orthorhombic iron oxide (Fe3O4) (I2_12_12_1, no. 24) / r²SCAN+U / calculated Eg 0.8 eV
NaY(CO3)2 (P63/m) / HSE06 / calculated Eg 6.3 eV